Simulation summary

Crystal, Symmetry, Case, Functional, Energy relative to the unstrained cell [meV/atom], "Uniaxial stress, positive in tension [GPa]"
Co3NiCu, R3m, -0.8% uniaxial strain along [0001], EAM (force field), 0.574, -2.072